## BeMnCl4 [I-42m]
r2SCAN+U results
net magnetization: 0.00 μB/atom

## tetragonal Fe₃NiAs₂ [I4̄2d, No. 122]
r2SCAN results
net magnetization: 1.33 μB/atom

## LaFe2H7 [Pmma]
r2SCAN results
net magnetization: 0.04 μB/atom

## monoclinic BaCa₂Cd₅Zn [C2/m, No. 12]
r2SCAN results
net magnetization: 0.00 μB/atom